Computed values

tungsten diselenide (WSe₂), recoil event initiated on the tungsten sublattice, 2H polytype, 6-fold Se-coordinated, 150-atom supercell at 0 K, r2SCAN+rVV10 lattice constants, recoil along [-1 0.5 0.5 0.29], 24° from the nearest bond direction, impact parameter 1.0 Å to the Se atom 2.3 Å ahead, single trajectory at a 35.7 eV recoil by r2SCAN molecular dynamics => number of vacant Se sites left 0.00, number of vacant W sites left 1, number of atoms left out of place (interstitial, shifted or on another element's site) 3, number of atoms that took a like atom's site 1, final distance of the struck atom from its site 3.5 Å